Simulation summary

- orthorhombic antimony trisulfide, Gd atom occupying a Sb lattice site, on the 4c site with 5 S neighbours at a mean 2.70 Å: HSE06 (remark: this charge state isn't settled) distance from the Gd atom to its nearest neighbour, S (charge +2) 2.73 Å, displacement of the Gd atom from the lattice site (charge +2) 0.92 Å, distance from the Gd atom to its nearest neighbour, S (charge 0) 2.80 Å, displacement of the Gd atom from the lattice site (charge 0) 0.50 Å, distance from the Gd atom to its nearest neighbour, S (charge -2) 2.66 Å, displacement of the Gd atom from the lattice site (charge -2) 0.36 Å